Formula & Space group & System & Method & Remark & Result \\
\hline
gaseous MoCl5(NHMe) & - & name: pentachloro(methylamido)molybdenum & binary-encounter-Bethe (BEB) theory on Hartree-Fock orbitals with an ωB97M-V threshold & not checked against measurements; Hartree-Fock's electronic state may differ from DFT's & total cross section for ionization by electron impact at 12 eV 0.297 Å²; total cross section for ionization by electron impact at 15 eV 2.59 Å²; total cross section for ionization by electron impact at 20 eV 8.09 Å²; total cross section for ionization by electron impact at 30 eV 15.8 Å²; total cross section for ionization by electron impact at 50 eV 22.3 Å²; total cross section for ionization by electron impact at 70 eV 23.7 Å² \\
α-quartz SiO2 & P3221, No. 154 & H_i–F_i, charge -1, spin 1/2, about C1 symmetry, nucleus: H with 1 Si at 2.18 Å and 3 O at 2.29 to 2.43 Å, part of the defect and with the most spin & HSE & this charge is never the stable one & ¹H principal hyperfine coupling constant (smallest in magnitude) 1401 MHz; median-magnitude eigenvalue of A(¹H) 1402 MHz; largest-magnitude principal value of the ¹H hyperfine tensor 1411 MHz \\
amorphous multicomponent oxide with In, Ga and Zn cations in a mole ratio of 2:1:2 & - & Zn atom (neighbours O at 1.93, 1.97, 2.04 and 2.04 Å; nearest metal Zn at 2.97 Å; 3.81 Å from the defect) at an O vacancy (charge +2; the missing O was bonded to 2 Ga and 1 Zn; nearest metals Zn at 2.1 Å, Ga at 2.3 Å, Ga at 2.8 Å, Zn at 3.1 Å and In at 3.1 Å) & r2SCAN ΔSCF & not checked against measurements; a learned potential made the glass; without the cell's charged background, about 0.2 eV higher per unit of positive charge & core-electron binding energy shift ΔCEBE of Zn 2p from the Zn mean in the defect-free film -0.16 eV \\
amorphous multicomponent oxide with In, Ga and Zn cations in a mole ratio of 1:1:2 & - & O atom (bonded to 2 In and 1 Ga; 2.64 Å from the defect) at an O vacancy holding two H (charge 0; as two H on metals; the missing O was bonded to 1 In and 3 Zn; nearest metals Zn at 1.8 Å, In at 2.1 Å, Zn at 2.1 Å, Zn at 2.6 Å and Zn at 3.5 Å) & r²SCAN & not checked against measurements; a learned potential made the glass; with the core hole its sign may differ & initial-state oxygen 1s core-electron binding energy minus its mean value in the film without defects -0.18 eV; initial-state O 1s core-level shift (CLS) from the same atom's binding energy in the pristine structure 0.08 eV \\
the gas-phase dissociative electron attachment e⁻ + PMe2(OtBu) → PMe2⁻ + OtBu & - & - & ωB97M-V//ωB97X-D3(BJ) & not checked against measurements & thermochemical onset at 0 K 3.10 eV \\
one hydrogen atom introduced into the amorphous WSi2 structure & - & in one cell, at the most stable site, with nearby atoms W 1.78, Si 1.79, Si 2.55 Å away, without zero-point energy & r²SCAN & not checked against measurements; a learned potential made the glass & solution energy per atom at the most stable site relative to H2 gas 0.02 eV \\
gas-phase dissociative electron attachment e⁻ + TiMeCl → TiMe⁻ + Cl & - & - & B2GP-PLYP-D3(BJ)//ωB97X-D3(BJ) & not checked against measurements & thermochemical onset at 0 K 4.28 eV \\
LaCu2 & P6/mmm, No. 191 & - & r2SCAN + Boltzmann transport with electron-phonon scattering & this method missed its lab check on Hall coefficients for a constant mean free path & ordinary Hall coefficient for B ∥ a and ω_cτ ≪ 1 at 295 K (R_H < 0 for electrons) -0.464 ×10⁻¹⁰ m³/C; initial slope dρ_H/dB of the ordinary Hall resistivity at 295 K for B ∥ c (negative if electron-like) -1.00 ×10⁻¹⁰ m³/C; orientation-averaged normal Hall coefficient at 295 K (low field, negative for n-type conduction) -0.644 ×10⁻¹⁰ m³/C; phonon-limited μ_H at 295 K (from directional averages) 3.4 cm²/Vs \\
RhCp adsorbed on Rh(111) precovered with 7.9 CO per nm² & - & lateral cell area: 1.01 nm² & rev-vdW-DF2 & this method missed its lab check on clean surfaces & formation energy w.r.t. Rh(s) + CH4(g) + H2(g) 4.82 eV; ΔΔE_ads vs. clean surface (positive = weaker binding) -0.26 eV \\
dissociation of MoOFCl into MoFCl and O in the gas phase & - & - & CCSD(T)//ωB97X-D3(BJ) & not checked against measurements; some of this molecule's thresholds have a large triples correction & bond dissociation energy D_0 6.85 eV \\
monoclinic HfO2 & - & H_i–Si_Hf, q = +1, point group C1 & RPBE at r2SCAN's lattice & - & bond length r(H–O) in the defect centre 0.993 angstrom; d(H···O) from the defect H to the closest acceptor it faces 1.703 angstrom; average Si–O bond length over 3 bonds to the defect Si 1.655 angstrom \\
hexagonal GaN & - & B_Ga–As_N, global-minimum configuration found for each charge state & r²SCAN & not checked against measurements & (+1/0) thermodynamic transition level above the valence band edge 0.25 eV; pressure derivative of the (+1/0) level position above the valence-band maximum -3 meV/GPa; d[E_C − ε(+1/0)]/dP 39 meV/GPa \\